Simulation summary

LaNRh in P42/mmc, no. 131
functional: r²SCAN
electrons per atom (filled shells, N 2p): 3.9
band centre from the Fermi level (filled shells, N 2p): -4.67 eV

Tl4Ce3MnS8 in R-3m
functional: r2SCAN+rVV10
volume: 26 Å³ per atom

La5Mg3 in P4/mmm, no. 123
functional: r²SCAN
remark: metallic, and in good metals electrons carry most of the heat
bulk over shear modulus: 1.54
longitudinal sound speed: 3.42 km/s
transverse sound speed: 2.02 km/s
mean sound speed: 2.24 km/s
Debye temperature: 207 K
minimum lattice thermal conductivity: 0.40 W/(m K)

Mg3Rh4Ge in P4/mmm
functional: r²SCAN
permittivity at 633 nm (ε1): -2.9
permittivity at 633 nm (ε2): 19